crystal; symmetry; theory; calculated smallest valence-to-conduction band gap at the same k-point [eV]
Na3SbTe4; I-43m, cubic; HSE; 0.199